Calculated properties

- amorphous InGaZnO4 of low density (5.53 g/cm³), In atom (bonded to 5 O; 3.66 Å from the defect) at interstitial H (charge -1; as a hydroxyl; nearest metals In at 2.6 Å, Ga at 2.6 Å, Ga at 3.1 Å, In at 3.3 Å and Ga at 3.4 Å): r²SCAN (remark: not checked against measurements; a learned potential made the glass; metals trap two of the electrons, and in HSE06 such forms are almost never as stable as charge +1; without the cell's charged background, about 0.2 eV higher per unit of positive charge; with the core hole its sign may differ) In 1s XPS binding energy shift (initial-state approximation) referenced to the mean of all In sites in the defect-free film 0.22 eV, initial-state indium 1s core-electron binding energy minus that of the same atom without the defect 0.17 eV
- amorphous oxide with a metal composition of In:Ga:Zn = 2:1:1, In atom (bonded to 6 O; 3.88 Å from the defect) at interstitial H (charge -1; as a hydroxyl; nearest metals Zn at 2.5 Å, Zn at 2.6 Å, Ga at 2.7 Å, In at 2.8 Å and Ga at 3.0 Å): r²SCAN (remark: not checked against measurements; a learned potential made the glass; the structure isn't a minimum in HSE06; metals trap two of the electrons, and in HSE06 such forms are almost never as stable as charge +1; includes a lasting rearrangement of the glass; without the cell's charged background, about 0.2 eV higher per unit of positive charge; with the core hole its sign may differ) In 1s XPS binding energy shift (initial-state approximation) referenced to the mean of all In sites in the defect-free film 0.40 eV, initial-state indium 1s core-electron binding energy minus that of the same atom without the defect -0.10 eV